DFT results

Q: What does GGA-PBEsol give for SrCuMnTe<sub>3</sub> (P2<sub>1</sub>/m, monoclinic)?
A: The density of states within about 0.4 eV of the Fermi energy is 0.450 states/eV per atom, the spin polarisation of the electronic states near the Fermi level is 63.51 % and the maximum atom-resolved spin moment is 3.854 μB.

Q: What does PBEsol+SOC give for FeCo<sub>3</sub>Ni<sub>8</sub> (P-31m, trigonal)?
A: The density of states within about 0.4 eV of the Fermi energy is 1.150 states/eV per atom, the maximum atom-resolved spin moment is 2.689 μB and the maximum absolute local orbital moment is 0.069 μB.

Q: What does r²SCAN give for the neutral point defect Vac<sub>V</sub> in VCuAl (I4mm, tetragonal) (27-atom host supercell)?
A: The density of states within about 0.4 eV of the Fermi energy is 0.466 states/eV per atom.

Q: What does GGA-PBEsol give for the neutral point defect C<sub>i</sub> in AuSn<sub>3</sub>Te<sub>4</sub> (R3m, rhombohedral) (32-atom host supercell)?
A: The density of states within about 0.4 eV of the Fermi energy is 0.411 states/eV per atom.